{"formula": "HI(ads) → H(ads) + I(ads) over Ir(111) at 2.9 nm⁻² CH₂CHCH₂ precoverage", "case": "periodic surface cell of 1.03 square nanometres", "xc": "optB88-vdW//rev-vdW-DF2", "remark": "not checked against measurements; an adsorbed state may be short-lived", "ΔEr (each adsorbed species calculated separately) [eV]": -1.45}
{"formula": "reaction Ni(tmeda)Cl* + AlH3Cl* → NiH(tmeda)Cl* + AlH2Cl* on Al-terminated Ni2Al3(10-11)", "case": "tmeda: tetramethylethylenediamine", "xc": "r²SCAN+rVV10//rev-vdW-DF2", "remark": "this method puts whole depositions too far uphill", "ΔEr (each adsorbed species calculated separately) [eV]": 0.07}
{"formula": "the reaction C2H5* + O* → C2H4* + OH* on Rh(100)", "xc": "rev-vdW-DF2", "remark": "not checked against measurements", "ΔEr (each adsorbed species calculated separately) [eV]": -0.46}